DFT results

crystal	space group	case	functional	result	measured
CsRbTl2Br8	I-4	-	DFT-HSE06	calculated band gap 2.98 eV	-
botallackite (Cu2O3H3Cl)	-	-	r²SCAN+U+rVV10	avg. Bader vol. (Cu) 9.7 Å3; avg. Bader vol. (O) 13.3 Å3; avg. Bader vol. (H) 2.5 Å3; avg. Bader vol. (Cl) 29.1 Å3	-
RbV3O12Se2	P63	-	DFT-r2SCAN	effective mass of electrons in the (001) plane 7.7 m0; electron effective mass along c 25 m0	-
KScHBP2O9	P-1	-	DFT-r2SCAN	energy offset between the first and second valence bands 0.05 eV	-
SnK4Br6	R-3c	-	r²SCAN+rVV10	energy above hull (E_hull) 15 meV atom⁻¹; E_coh 3.12 eV/atom; crystallographic density Dx 3.36 g/cm^3; formation energy E_f calculated with spin–orbit coupling (SOC) -1.655 eV/atom	-
Ba2MgS3	Pnma	-	r²SCAN+rVV10	electron DOS mass mde 0.50 m0; effective density of states for electrons at T = 300 K 9e+18 per cm³; CB1–CB2 separation 0.21 eV; mh 1.4 m0; density of states effective mass of holes 1.7 m0; effective valence band density of states (300 K) 5.4e+19 per cm³	-
GaAgPd5	P4/mmm	-	DFT-r2SCAN	electron occupation of the 4p subshell per gallium atom 1.9; occupied Ga 4p band center relative to the Fermi level -3.52 eV	-
LaIrPdSn2	P21/m	-	DFT-r2SCAN	avg. Bader vol. (La) 22.8 Å3; avg. Bader vol. (Ir) 26.5 Å3; avg. Bader vol. (Pd) 21.8 Å3; avg. Bader vol. (Sn) 20.5 Å3	-
NbZnSr2O6	P21/c	-	DFT-r2SCAN	volume per atom 12.6 Å³/atom	-
In3Rh4Nb	I4/mmm	-	DFT-r2SCAN	Fermi-level density of states 0.21 per eV per atom	-
Co2ScB2C	I4/mmm	-	DFT-r2SCAN	max. atomic-sphere spin moment ms 0.91 μ_B	-
CuPd2Ni	P4/mmm	-	DFT-r2SCAN	interband imaginary permittivity ε″ at 0.5 eV 77; interband imaginary permittivity ε″ at 0.75 eV 50; interband imaginary permittivity ε″ at 1 eV 38; interband imaginary permittivity ε″ at 1.25 eV 31; interband imaginary permittivity ε″ at 1.5 eV 28; interband imaginary permittivity ε″ at 2 eV 19	-
ErNaCs2F6 double perovskite	-	-	r²SCAN shifted to the HSE06 gap	direct absorption edge (α = 10 μm⁻¹) 10.11 eV; absorption coefficient at 589 nm from direct transitions 0.00 per μm; maximum theoretical PV efficiency for a 0.5-micrometer-thick absorber (direct absorption only) 0.0 %	-
NbTiMg	P4/nmm	-	DFT-r2SCAN	electron occupation of the 3d subshell per titanium atom 2.9; occupied Ti 3d band center relative to the Fermi level -1.20 eV; electron occupation of the 4d subshell per niobium atom 4.4; occupied Nb 4d band center relative to the Fermi level -1.68 eV	-
OsCs2O5	Fmm2	recoil-free γ-ray resonance absorption by osmium-189	r²SCAN+rVV10	δ(Os) relative to the ¹⁸⁹Ir source -3.22 mm/s	-
ZnF2	Cmce	-	r²SCAN+rVV10 shifted to the HSE06 gap	refractive index in the long-wavelength limit 1.49; electronic dielectric constant 2.23; index of refraction at 589 nm 1.50; long-wavelength Δn 0.054; Δn at 589 nm 0.056; Abbe's number 88	ZnF2 (rutile, P42/mnm): refractive index 1.497 (single crystal)